Calculated properties

## ZnAuAg₃ [Cm, monoclinic]
WC results
remark: doubtful: it includes the strain energy of another functional's geometry
energy of mixing from Au2Ag3 and Zn2Ag3 in the C2/m structure: -19.66 meV/atom